gaseous [GaF3]2, name: gallium trifluoride dimer by ωB97X-D3(BJ) → net charge on each Ga atom from Hirshfeld population analysis 0.73 e, least positive Hirshfeld partial charge among the fluorine atoms -0.28 e, Hirshfeld charge of the most positive fluorine atom -0.18 e
gaseous [(GaH3)2]⁻, doublet, rearranged, anion of: gallium trihydride dimer by ωB97X-D3(BJ) → net charge on each Ga atom from Hirshfeld population analysis 0.06 e, net charge on each H atom from Hirshfeld population analysis -0.19 e, spin population (Hirshfeld) of each gallium atom 0.40, spin population (Hirshfeld) of each hydrogen atom 0.04